wurtzite AlN (space group P63mc), Sc on Al's site next to interstitial N, charge +2, spin 1/2, about Cs symmetry, nucleus: Al with 4 N at 1.86 to 1.92 Å, 3.37 Å from the atom with the most spin, mean of 2 alike by PBEsol on HSE06 geometries (remark: the isotropic part lacks core polarization) -> ²⁷Al Fermi contact coupling A_iso 3.25 MHz, ²⁷Al anisotropic hyperfine constant b (A∥ = a + 2b) 0.38 MHz
α-Al2O3 (space group R-3c), Ca on Al's site next to Zr on Al's site, charge +2, spin 1, about C1 symmetry, nucleus: Al with 6 O at 1.80 to 2.03 Å, 1.97 Å from the atom with the most spin, mean of 2 alike by PBEsol on HSE06 geometries (remark: the isotropic part lacks core polarization) -> ²⁷Al Fermi contact coupling A_iso -6.46 MHz, ²⁷Al anisotropic hyperfine constant b (A∥ = a + 2b) -0.31 MHz
HfZrO4 (space group Pc), Al on Zr's site next to Al on Zr's site, polar orthorhombic phase, Hf and Zr in alternate (001) planes, charge -1, spin 1/2, about C1 symmetry, nucleus: Al with 5 O at 1.86 to 2.20 Å, part of the defect, 2.74 Å from the atom with the most spin by DD-PBE0 on HSE06 geometries (remark: this charge is never the stable one; the isotropic part lacks core polarization) -> ²⁷Al Fermi contact coupling A_iso -4.54 MHz, ²⁷Al anisotropic hyperfine constant b (A∥ = a + 2b) 0.58 MHz